non-crystalline SiO2 with 4.1 surface OH groups per square nanometer, (1-ethyl-1,4-cyclohexadiene)(ethylbenzene)ruthenium adsorbed, 1.45 nm² cell; transition-state theory on rev-vdW-DF2//r²SCAN+rVV10 (remark: not checked against measurements; one patch of a glass that a learned potential made; the reference surface relaxed to a lower form; the slab has a lower form); Arrhenius activation energy of molecular desorption at 250 °C: 0.99 eV; log10 of the rate constant for non-dissociative desorption in s⁻¹ at 150 °C: 6.9; log10 of the rate constant for non-dissociative desorption in s⁻¹ at 250 °C: 9.2; log10 of the rate constant for non-dissociative desorption in s⁻¹ at 350 °C: 10.7; log10 of the rate constant for non-dissociative desorption in s⁻¹ at 450 °C: 11.8